Formula	System	Theory	Remark	Result
Si(100)-2×1 with the dangling bond of every dimer atom saturated by one F	etch step F2(g) → F (on a further Si and a further Si) + F (on a further Si), with the surface's Si-Si parted (the first reaction of F2 near the Si-O back bond of (*O)2(*SiF)SiF; O inserted in two of its back bonds), supercell cross-section 1.18 nm²	RPBE//r2SCAN+rVV10	r2SCAN+rVV10 missed its lab check on barriers; another bond may react more easily; the saddle may be that of another motion	activation energy Ea with respect to the adsorbed reactant state 0.09 eV; ETS (relative to separated reactants) 0.21 eV; backward activation energy Ea,b 5.08 eV; effective barrier (largest energy rise from an earlier to a later state along the pathway) 0.21 eV
the reaction CCCHCHCHO* → CCCHCCHO* + H* on Cu(111)	-	harmonic transition-state theory on RPBE//rev-vdW-DF2	-	log10 kf(200 °C) in s⁻¹ -0.7; log10 kf(300 °C) in s⁻¹ 1.6; log10 kf(400 °C) in s⁻¹ 3.2; log10 of the backward rate constant in site⁻¹ s⁻¹ at 300 °C and unit coverages 7.2
gas-phase reaction Ir(cod)Cp → Ir(cyclo[CH2CH2CHCHCH2CHCHCH])Cp + H	cod: 1,5-cyclooctadiene	a collision-limit estimate on r2SCAN-D4//PBE0-D3(BJ) with Lindemann falloff	not checked against measurements	common logarithm of an upper bound to k in s⁻¹ at 300 °C, N₂ bath gas at 100 Pa -15.3
amorphous In-Zn oxide (In:Zn = 1:3)	Zn atom (bonded to 3 O at 1.87 to 1.91 Å), defect-free, quenched sample 3	HSE06 on r2SCAN geometries	such values missed their lab check; a learned potential made the glass	zinc-67 quadrupolar coupling C_Q 51.6 MHz